Simulation summary

low-density amorphous InGaZnO$_4$ (5.53 g/cm³), O atom (bonded to 2 Ga and 1 Zn; 3.08 Å from the defect) at an O vacancy holding two H (charge 0; as two H on metals; the missing O was bonded to 1 In, 1 Ga and 1 Zn; nearest metals Zn at 2.6 Å, In at 2.6 Å, Ga at 2.7 Å, Zn at 2.9 Å and Zn at 3.2 Å)
functional: r²SCAN
remark: such values missed their lab check; a learned potential made the glass
¹⁷O quadrupolar coupling constant C_Q: 5.19 MHz
electric field gradient asymmetry parameter: 0.82